{"compound": "amorphous In-Ga-Zn oxide (In:Ga:Zn = 2:1:2)", "system": "Ga atom (bonded to 5 O; 3.25 Å from the defect) at an O vacancy holding one H (charge +1; as H on metal; the missing O was bonded to 1 In and 2 Ga; nearest metals Ga at 2.1 Å, Ga at 2.4 Å, In at 2.7 Å, Zn at 3.2 Å and Zn at 3.2 Å)", "method": "LAK on r2SCAN geometries", "remark": "such values missed their lab check; a learned potential made the glass", "⁷¹Ga C_Q [MHz]": -28.4}
{"compound": "Ga–As bond cleavage in Ga(OH)2(H2O)-AsH2 (a cluster model of GaAs) by H3PO4 in aqueous solution", "system": "1 further explicit water, etchant at 1 mol/L, a path on which the metal first binds the new group", "method": "PBE0-D3(BJ)/SMD//B3LYP-D4", "remark": "this method missed its lab check; the metal has fewer neighbors than in many solids, so may react far more easily than its film; the metal may hold too few waters; ωB97M-V's barriers on metals are below measured ones", "ΔG‡ at 25 °C (maximum rise in G from the reactants or any prior minimum) [kJ/mol]": 56.4, "log10 k (Eyring, per bond, k in s⁻¹, 25 °C, 1 M etchant)": 2.9}
{"compound": "adsorbate-free Ru(0001)", "system": "C atom (bonded to 2 H and 2 C) of intact adsorbed (2,4-dimethylpentadienyl)(ethylcyclopentadienyl)ruthenium, areal coverage of 0.99 per square nanometer", "method": "r2SCAN ΔSCF on r2SCAN+rVV10 geometries", "remark": "not checked against measurements; partly dissociated, with a bond stretched by over 18%; the hole is probably overscreened in this small cell; a charge-transfer final state, so the main line may lie higher", "core-level C 1s binding-energy shift (relative to C bonded to 2 H and 2 C in gaseous Ru(EtCp)(dmpd), after adding the adsorbate-free surface's work function) [eV]": -0.05, "final-state (screening) part of the C 1s shift (relative to C bonded to 2 H and 2 C in gaseous Ru(EtCp)(dmpd), after adding the adsorbate-free surface's work function) [eV]": -1.72}
{"compound": "Mo in place of one Si atom 3.1 Å below the Si-terminated C54-TiSi2(111) surface", "system": "axes a < b < c", "method": "BEEF-vdW on rescaled rev-vdW-DF2 geometries", "remark": "the same calculation in rev-vdW-DF2 missed its lab check on pure metals; the clean surface is partly reconstructed", "E_f(Mo_Si) with respect to solid Mo and Si [eV]": 1.09, "segregation energy ΔE_seg referenced to a like site 4.4 Å beneath the surface (negative values favour this site) [eV]": -0.54}
{"compound": "hcp Ru(0001) / 7.1 N atoms per nm² / fcc Rh(111) junction", "system": "listed bottom to top, strain ≤ 0.3%, close-packed rows parallel", "method": "r2SCAN + Landauer transport", "remark": "this method missed its lab check on sharp joins of pure metals; an idealized interface; it has moments that may be an artifact", "area-specific resistance [fΩ m²]": 0.852, "average probability that an electron coming from the lower Ru is reflected [%]": 57.5, "average probability that an electron coming from the upper Rh is reflected [%]": 66.5, "conductance per area from the Landauer formula [×10¹⁵ S/m²]": 0.7278}
{"compound": "polar orthorhombic (Pca21) ZrO2 with Be on 9.38% of the cation sites and compensating vacancies on 4.69% of the O sites", "system": "fully relaxed, one Zr29Be3O61 special quasirandom structure (SQS), single-domain, x_1 along the long axis and x_3 along P, with P referenced to fluorite", "method": "r2SCAN+rVV10", "remark": "not checked against measurements; a more distorted form of the stress-free polar phase is lower", "piezoelectric coefficient d33 [pm/V]": 0.3, "piezoelectric coefficient d31 [pm/V]": 0.5, "piezoelectric coefficient d32 [pm/V]": -1.5, "piezoelectric coefficient d15 [pm/V]": 2.0, "piezoelectric coefficient d24 [pm/V]": 9.1, "d33,f piezo coefficient of a clamped thin film (c-axis direction) [pm/V]": -0.09}
{"compound": "polar orthorhombic (Pca21) ZrO2 with Ga on 6.25% of the cation sites and compensating vacancies on 1.56% of the O sites", "system": "stress-free, one quasi-random Zr30Ga2O63 cell, uniform polarization reversal with the polar and spacer layers swapping roles", "method": "HSE06 on r2SCAN+rVV10 geometries", "remark": "not checked against measurements", "energy barrier for polarization reversal [meV per formula unit]": 27.4}
{"compound": "CHF2CF2CH2F → CHF2CF2CH2 + F (gas phase)", "system": "parent molecule: 1,1,2,2,3-pentafluoropropane", "method": "PBE0-D3(BJ)//ωB97X-D3(BJ)", "remark": "not checked against measurements", "0 K bond dissociation energy [eV]": 4.55}